DFT results

ZrSiC2 (P3m1), +1% isotropic strain within the (0001) plane by hybrid DFT (HSE06) => calculated min. direct gap 1.438 eV
MoW2Zr (P2/m), pressurized to 10 GPa by SCAN => density of states within about 0.2 eV of the Fermi energy 0.714 states/eV per atom, ⟨vF⟩ 5.321 10⁵ m/s
Ba5Ge3H (I4/mcm) by PBE+D3(BJ) => formation energy per atom -0.59 eV/atom
ZnGa2S4 (Fd-3m) by PET-OMAD-S+D3(BJ) (machine-learned potential) => formation energy per atom -0.79 eV/atom